Within ωB97X-D3(BJ), the transition state for the gas-phase ligand-exchange reaction B(CH2CH3)(CH3)2 + Zn(C2H5)2 → B(CH2CH3)2(CH3) + Zn(C2H5)(CH3) (step 2 of 2 on the singlet surface) is found to have a B-C distance (bond that the reaction breaks) of 2.18 Å, a B-C Mayer bond order (bond that the reaction breaks) of 0.36, a Zn-C distance (bond that the reaction breaks) of 2.53 Å, a Zn-C Mayer bond order (bond that the reaction breaks) of 0.09, a B-C distance (bond that the reaction forms) of 1.63 Å and a B-C Mayer bond order (bond that the reaction forms) of 1.03.
Within ωB97X-D3(BJ), an intermediate of the gas-phase ligand exchange Ni(CH2CHCH2)Cp + BCl3 → NiCpCl + BCl2CH2CHCH2 (singlet, with both the old and the new bonds) is found to have a B-C distance (bond that the reaction forms) of 1.61 Å and a B-C Mayer bond order (bond that the reaction forms) of 1.06.